Computed values

[r2SCAN+rVV10] Al2Te5 (Cmc2_1): formation energy = -0.38 eV/atom
[r2SCAN+D3(BJ)] chlorine pentafluoride (Cmc2_1): computed band gap = 3.84 eV
[DFT-PBEsol] MgV5O12 (C2), uniaxially strained by +2% along [100], zero transverse strain: net magnetic moment = 0.17 μB/atom
[DFT (LDA)] TiFeSi2 (Fm-3m): net magnetic moment = 0.45 μB/atom
[DFT (r2SCAN)] GdSn3 (P4/mmm), -1.5% uniaxial strain parallel to [110]: density of states within about 0.4 eV of the Fermi level = 0.501 states/eV per atom, largest spin moment on one atom = 7.176 μB, energy relative to the unstrained cell = 0.715 meV/atom, uniaxial stress, positive in tension = -0.677 GPa
[vdW-DF-C09] Zr3Cu4SiGe (P-6): density of states within about 0.2 eV of the Fermi level = 0.371 states/eV per atom
[DFT (r2SCAN)] B6As5Sb (Pm), -2% equibiaxial strain in (100): hole mass (harmonic mean over directions) = 0.227 m_e, energy relative to the unstrained cell = 12.96 meV/atom, mean in-plane stress, positive in tension = -7.371 GPa
[DFT-PBEsol] Ti2Ir2Co2ZnAl (P-4m2): volume = 13.0 Å³/atom
[WC] Fe3Pt2Pd3 (P-4m2), using the Fe3Pt2Ni3 cell parameters: net magnetic moment = 1.24 μB/atom
[hybrid DFT (HSE06)] SrInAs (P-6m2): volume = 29.0 Å³/atom
[HSE12] U2SbN2 (P-3m1): net magnetic moment = 0.64 μB/atom
[TPSS] zinc silicate-II, uniaxially strained by -3% along [001], zero transverse strain: computed smallest direct gap = 3.127 eV; vs observed: unstrained Zn2SiO4 (willemite, R-3): band gap = 5.4 eV
[MACE-MPA-0 (machine-learned potential)] KYIn2Cl6 (R3) (remark: without LO-TO splitting): highest zone-center phonon frequency = 248 cm-1
[PET-OMat-S+D3(BJ) (machine-learned potential)] C2H6Zn (P2_1/c): lowest optical phonon at the zone centre (negative if imaginary) = 59.41 cm⁻¹
[vdW-DF-cx] La2Y3PdPt (P-1), +1.5% equibiaxial strain in (001): density of states within about 0.4 eV of the Fermi level = 1.211 states/eV per atom
[EV93] LiVRhTl (F-43m) (remark: doubtful): mean electronic relative permittivity = 40.36, long-wavelength refractive index (mean over directions) = 6.353
[r2SCAN+D3(BJ)] MgRuIn (Amm2), -3.6% biaxial (001) strain at constant perpendicular cell length: density of states within about 0.2 eV of the Fermi level = 0.338 states/eV per atom, energy relative to the unstrained cell = 44.58 meV/atom, mean in-plane stress, positive in tension = -13.04 GPa
[DFT-PBEsol] Ba5V5O14 (P-3m1) (remark: doubtful): volume = 14.0 Å³/atom
[PET-OMat-S (machine-learned potential)] V2FePtNi4Pd4 (P1): formation energy = -0.15 eV/atom
[DFT (r2SCAN)] Cd5Hg3Se6Te2 (R3m): computed band gap = 0.00 eV
[rev-vdW-DF2] Sn2TiSe5S (Cm): density of states within about 0.2 eV of the Fermi level = 0.308 states/eV per atom
[DFT (r2SCAN)] WIrCo2 (Cmcm), -0.8% equibiaxial strain in (010): net magnetic moment = 0.36 μB/atom
[hybrid DFT (HSE06)] BiInSe2 (R-3m) (remark: doubtful: the k-points may have missed a band edge, or a crossing of bands): computed smallest direct gap = 0.159 eV
[BEEF-vdW] Na3VTe4 (R3m): elastic constant C33 = 26.35 GPa, elastic constant C44 = 6.99 GPa, Poisson's ratio (Hill average) = 0.359, longitudinal speed of sound in a polycrystal = 2.591 km/s, transverse speed of sound in a polycrystal = 1.214 km/s, elastic Debye temperature = 128.9 K
[DFT-PBEsol] rock-salt magnesium sulfide: static dielectric constant = 14.6; vs observed: static permittivity = 11 (rock salt)
[DFT (r2SCAN)] Ta2Pb (I4/mmm): density = 15.94 g/cm³, mean distance to the nearest neighbour = 2.911 Å, lattice constant a = 3.578 Å, lattice constant c = 9.263 Å, mean distance from the Pb site to its 10 nearest neighbours = 3.010 Å
[DFT (r2SCAN)] Fe5B2Si (I4/mcm): lattice constant a = 5.546 Å, lattice constant c = 10.27 Å, density = 6.914 g/cm³, mean distance to the nearest neighbour = 2.106 Å, shortest distance from B to its first shell of neighbours = 1.843 Å, longest distance from B to its first shell of neighbours = 2.219 Å; vs observed: a = 5.54, c = 10.32 Å (Cr5B3 type)
[MACE-MPA-0 (machine-learned potential)] Cs2Ca2PAs (P4mm), using the Cs2Sr2PAs cell parameters: elastic constant C44 = 5.08 GPa, Poisson's ratio (Hill average) = 0.255, longitudinal speed of sound in a polycrystal = 2.542 km/s, transverse speed of sound in a polycrystal = 1.458 km/s, elastic Debye temperature = 141.5 K
[hybrid DFT (HSE06)] ZrO2 (P42/nmc), +2.25% shear strain between [100] and [001]: mean electron effective mass = 0.79 m_e
[sX-LDA] oxygen (P4_2/mnm), external pressure of 6 GPa (remark: doubtful: the result may have an error that comes from the set-up or the analysis): median energy of the optical transitions = 19.57 eV
[hybrid DFT (HSE06)] Mg2Cu3Si (R-3m): density of states within about 0.2 eV of the Fermi level = 0.209 states/eV per atom
[DFT-PBEsol] TiNi2Pd2Cu3 (P4mm), using the MnNi2Pd2Cu3 cell parameters: mean distance to the nearest neighbour = 2.497 Å, mean distance from the Ti site to its 12 nearest neighbours = 2.586 Å